AgAlCu2 (Fm-3m) was studied in GGA-PBE, where its average DOS within approximately ±0.2 eV of the Fermi level equals 0.272 states/eV per atom and its mean magnitude of the group velocity on the Fermi surface equals 12.34 10⁵ m/s. ReSSe (R3m) was studied in LDA (VWN), where its average DOS within approximately ±0.2 eV of the Fermi level equals 0.677 states/eV per atom and its mean magnitude of the group velocity on the Fermi surface equals 3.596 10⁵ m/s. tetragonal lanthanum carbide (I4/mmm) (at a pressure of 8 GPa) was studied in revPBE+D3(BJ), where its average DOS within approximately ±0.2 eV of the Fermi level equals 0.318 states/eV per atom and its mean magnitude of the group velocity on the Fermi surface equals 7.607 10⁵ m/s. AlInNSb (R3m) ((0001)-plane biaxial strain: +1%) was studied in r²SCAN, where its average DOS within approximately ±0.2 eV of the Fermi level equals 0.196 states/eV per atom. GaMo (Cmcm) was studied in LAK, where its average DOS within approximately ±0.2 eV of the Fermi level equals 0.709 states/eV per atom and its mean magnitude of the group velocity on the Fermi surface equals 3.975 10⁵ m/s. A 2D slab of Bi3N4 was studied in GGA-PBE, where its average DOS within approximately ±0.2 eV of the Fermi level equals 0.573 states/eV per atom. Within GGA-PBE, TiW (R-3m) is found to have an average DOS within approximately ±0.2 eV of the Fermi level of 1.509 states/eV per atom, a mean magnitude of the group velocity on the Fermi surface of 3.718 10⁵ m/s and a relative energy E_rel (reference: P4/mmm structure) of 108.8 meV atom⁻¹. Within GGA-PBEsol, Ag3Cu3Sn2 (Pm) is found to have an average DOS within approximately ±0.2 eV of the Fermi level of 0.237 states/eV per atom. Within GGA-PBEsol, AlB4Cr3 (Pmmm) (uniaxial strain ε = -1.5% along [010]) is found to have an average DOS within approximately ±0.2 eV of the Fermi level of 0.479 states/eV per atom, an energy relative to the unstrained structure of 3.210 meV atom⁻¹ and a uniaxial stress (tension positive) of -7.960 GPa. δ-tungsten mononitride ((0001)-plane biaxial strain: -0.75%) was studied in LDA, where its average DOS within approximately ±0.2 eV of the Fermi level equals 0.483 states/eV per atom, its mean magnitude of the group velocity on the Fermi surface equals 7.435 10⁵ m/s, its energy relative to the unstrained structure equals 2.285 meV atom⁻¹ and its ⟨σ∥⟩ (tension positive) equals -5.037 GPa. MoSi4TaZr2 (Pmm2) was studied in GGA-PBEsol, where its average DOS within approximately ±0.2 eV of the Fermi level equals 0.522 states/eV per atom. Within rev-vdW-DF2, rocksalt hafnium(III) nitride (Fm-3m) is found to have an average DOS within approximately ±0.2 eV of the Fermi level of 0.308 states/eV per atom and a mean magnitude of the group velocity on the Fermi surface of 10.73 10⁵ m/s. Within r²SCAN, B2 PtSc (Pm-3m) (remark: doubtful) is found to have an average DOS within approximately ±0.2 eV of the Fermi level of 0.489 states/eV per atom and a mean magnitude of the group velocity on the Fermi surface of 8.818 10⁵ m/s. Au2CsNa (P4/mmm) was studied in GGA-PBE, where its average DOS within approximately ±0.2 eV of the Fermi level equals 0.078 states/eV per atom, its G_Hill equals 9.35 GPa, its VRH-averaged elastic modulus E equals 23.70 GPa, its c11 equals 25.50 GPa, its c12 equals 11.59 GPa and its c13 equals 9.00 GPa. In2NSe (R-3m) (in the In2NTe lattice) was studied in PW91, where its average DOS within approximately ±0.2 eV of the Fermi level equals 0.296 states/eV per atom and its mean magnitude of the group velocity on the Fermi surface equals 8.242 10⁵ m/s. GaIn2Lu (P4/mmm) (uniaxial strain ε = +0.8% along [100]) was studied in GGA-PBEsol, where its average DOS within approximately ±0.2 eV of the Fermi level equals 0.397 states/eV per atom, its mean magnitude of the group velocity on the Fermi surface equals 7.497 10⁵ m/s and its uniaxial stress (tension positive) equals 0.608 GPa.